When N on O's site next to interstitial Na in alpha-quartz SiO2 (space group P3221) (charge +1, spin 1/2, about C1 symmetry, nucleus: O with 2 Si at 1.60 to 1.62 Å, 2.68 Å from the atom with the most spin) is calculated with PBEsol on HSE06 geometries, the ¹⁷O hyperfine coupling (Axx + Ayy + Azz)/3 is -0.07 MHz, the ¹⁷O dipolar hyperfine coupling T (A∥ = a_iso + 2T) is -9.63 MHz, the eQV_zz/h at the ¹⁷O nucleus is -4.66 MHz and the N↑ − N↓ in the atom's Voronoi cell is 0.055 electrons.